Simulation summary

When Ba2InSbO6 [Fm-3m] is calculated with r²SCAN+rVV10, the average volume per atom is 14 Å³/atom.

When CaSbO₂I [Cmcm] is calculated with PBEsol, the enthalpy of formation is -1.9 eV atom⁻¹.